First-principles data

At the DFT (PBEsol) level, germanium replacing silicon (Ge(Si)) in epsilon-FeSi-type NiSi (x_Ge = 12.5%) shows a lattice parameter a of 4.495 angstrom, an average distance from the dopant site to its 7 nearest neighbors of 2.456 angstrom and a ΔV/V (per-atom volumes) of 1.681 %.

At the DFT (PBEsol) level, the (10-10) CrPtSb2 surface in P-3m1 (thickness t = 7.1 Å) shows a N(E) within ~0.2 eV of E_F of 0.484 states/eV per atom, a DOS spin polarization near E_F of 27.55 % and a largest atomic spin magnetic moment of 2.947 μ_B.

At the hybrid DFT (HSE06) level, a sheet of Mg2CaCl6 shows a theoretical VBM–CBM gap of 7.10 eV.

According to RPBE, a slab model of the (100) surface of RuO2 (approximately 11 Å thick, with Se on the outermost O sites) has a N(E) within ~0.2 eV of E_F of 0.497 states/eV per atom.

According to DFT (PBE), a slab model of the (001) surface of VTa2C3 (approximately 14 Å thick, {110} in cubic notation, with molybdenum replacing the outermost tantalum) has an average nearest-neighbor distance of 2.124 angstrom, a vertical distance between the top and bottom atoms of 12.35 angstrom and a nearest-neighbour separation between a substitutional atom and the host film of 2.018 angstrom.

According to PBE+D3(BJ), a sheet of Hf2VS4Se2 in Cm (1 layer) (remark: doubtful) has a work function of 5.74 eV.

At the r2SCAN+rVV10 level, a neutral In interstitial in In3Ga2PAs4 in Cm (30-atom cell) shows a theoretical energy gap between occupied and unoccupied states of 0.000 eV.

According to DFT (PBEsol), a slab model of the (001) surface of Al2Si2O7 (~9 Å thick, indexed on the ordered crystal's axes) has a valence band maximum below the vacuum level of 6.96 eV.

At the DFT (PBE) level, the (110) HgNa2O2 surface in I4/mmm (thickness t = 7.4 Å) shows an electron affinity χ of 2.95 eV.

At the DFT (PBE) level, the (010) surface of La2ScInO6 in P21/c (5.7 Å film) shows an average nearest-neighbor distance of 2.119 angstrom, a separation of the film's two opposite outermost atomic planes of 4.753 angstrom and a shortest interatomic contact of 2.017 angstrom.

At the DFT (PBEsol) level, Pt4Ni2Si3 in Amm2 shows a formation enthalpy of -0.63 eV per atom.

At the DFT (PBE) level, a slab model of the (10-10) surface of NiFe2 (slab thickness ca. 10 Å, Miller indices {211} referred to the underlying cubic lattice) shows a lattice parameter a of 2.472 angstrom, a lattice constant b of 4.039 angstrom, an average nearest-neighbor distance of 2.399 angstrom and a vertical distance between the top and bottom atoms of 9.068 angstrom.

According to MACE-MPA-0 (machine-learned potential), the (001) surface of perovskite BaZrS3 in Pnma (7.0 Å film) has a γ_surf of 0.42 J/m2.

At the PBE+D3 level, ordered Sn1.5Ge1.5N4 in R3 shows a theoretical largest E_g near the Fermi energy of 0.785 eV and a theoretical energy gap between occupied and unoccupied states of 0.785 eV.

At the DFT (PBE) level, a neutral gallium-site vacancy (V(Ga)) (next to 4 As) in ordered GaAs0.5Sb0.5 in R3m (relative to the pure elements, supercell of 32 atoms) (remark: doubtful: it includes the strain energy of another functional's geometry) shows a formation energy E_f of 2.37 eV.

At the DFT (r2SCAN) level, the (001) surface of TiW in P21/m (10.3 Å film) shows a work function of 3.44 eV.

According to r2SCAN+rVV10, the (010) AgW3 surface in Cmmm (thickness t = 8.8 Å) has a theoretical VBM–CBM gap of 0.00 eV.

According to DFT (PBE), a slab model of the (001) surface of NiZr (approximately 8 Å thick, with Al on the outermost Ni sites) has an average nearest-neighbor distance of 2.633 angstrom, a vertical distance between the top and bottom atoms of 6.739 angstrom and a nearest-neighbour separation between a substitutional atom and the host film of 2.725 angstrom.

According to DFT (PBE), the (11-20) surface of delafossite LaCuO2 in R-3m (9.6 Å film) has a valence band maximum below the vacuum level of 3.45 eV.

According to vdW-DF2, a neutral Te-on-Ti antisite in WTiS2Te2 in P-6m2 (24-atom cell, from the pure elements) (remark: doubtful: it includes the strain energy of another functional's geometry) has a formation energy E_f of 3.80 eV.

According to DFT (PBEsol), tellurium replacing antimony (Te(Sb)) (next to 3 Ga and 1 In) in ordered In0.5Ga0.5Sb in P3m1 (x_Te = 25%) has a lattice parameter a of 4.570 angstrom, a length of lattice vector c of 7.183 angstrom, an average distance from the dopant site to its 4 nearest neighbors of 2.762 angstrom and a ΔV/V (per-atom volumes) of 2.834 %.

According to DFT-LDA, the (111) face of awaruite (Ni3Fe) (thickness t = 4.0 Å) has a work function of 5.14 eV.

According to DFT (PBEsol), the (001) Fe3Mn2 surface in Fmmm (thickness t = 9.9 Å) has a magnetic moment of 1.68 μ_B/atom.

At the DFT (PBE) level, the (110) SnPb2Se2Te surface in I4/mmm (thickness t = 9.2 Å) shows an electron affinity χ of 3.68 eV.

According to DFT (PBEsol), a neutral native cobalt interstitial (Co(i)) in ZnCoTe2 in P-4m2 (+3% biaxial (001) strain, 32-atom supercell, elemental reference states) has a formation energy E_f of 1.04 eV.

At the DFT (PBE) level, a neutral titanium-site vacancy (V(Ti)) (5-fold site) in ordered Ba0.5Ca0.5TiO3 in P4mm (30 atoms/cell) shows a displacement d_max of the most displaced host atom of 0.673 angstrom.

According to DFT (r2SCAN), the (100) surface of Zn2CdS3 in Cmc21 (17.8 Å film) has an average nearest-neighbor distance of 2.340 angstrom, a separation of the film's two opposite outermost atomic planes of 16.19 angstrom and a shortest interatomic contact of 2.239 angstrom.

At the DFT (PBE) level, germanium replacing arsenic (Ge(As)) in ordered Cd0.5Zn0.5As2 in F222 (substituted fraction x = 1/16) shows a substitution energy of 1.03 eV.

According to SCAN, Hf3Sn3O2 in P-62m has a N(E) within ~0.4 eV of E_F of 0.532 states/eV per atom.

At the HSE06@PBE level, the (010) surface of Be2CdZnTe3Se in Cm (4.1 Å film) shows an electron affinity χ of 2.63 eV.

At the PBE+D3 level, ordered Ge0.5SiSn0.5C in I-4m2 shows a N(E) within ~0.4 eV of E_F of 0.121 states/eV per atom.

At the DFT (PBE) level, a neutral chromium-site vacancy (V(Cr)) in hexagonal CrSi2 (27-atom host supercell, Si-rich regime) shows a formation energy E_f of 1.68 eV.